{"formula": "orthorhombic Mo3WN4", "sg": "Pmm2", "xc": "DFT (r2SCAN)", "electron-phonon interaction constant lambda": 1.697, "electron MFP at 300 K [nm]": 1.675}
{"formula": "tetragonal ZnRh2Nb", "sg": "P4/mmm", "xc": "DFT-PBEsol", "calculated bandgap [eV]": 0.00}